Ra2Zn2Sb2O (space group P63/mmc)
functional: r²SCAN+rVV10
distance to the convex hull: 0.0 meV/atom
energy of cohesion: 3.42 eV per atom
calculated density: 7.24 g/cc
formation energy with SOC: -1.253 eV per atom

Ba4CaO15Zr5 (space group I-42m)
functional: r2SCAN
electric field gradient Vzz at Ca: -2.78 ×10²¹ V/m²
Ca quadrupolar asymmetry parameter ηQ: 0.24
magnitude of the Ca quadrupole coupling constant: 2.75 MHz
highest pure quadrupole resonance frequency of calcium: 0.585 MHz